| formula | symmetry | theory | remark | conduction-band effective mass [m_e] |
|---|---|---|---|---|
| Na3AgO (sodium silver oxide) | No. 221 | BLYP+D3(BJ) | - | 0.19 |
| InGaAlP3 (indium gallium aluminum phosphide) | No. 156 | RPBE+D3+SOC | - | 0.13 |
| WSSe | Cm | LDA | doubtful | 0.50 |
| InGaSSe | No. 164 | r2SCAN+rVV10 | - | 0.15 |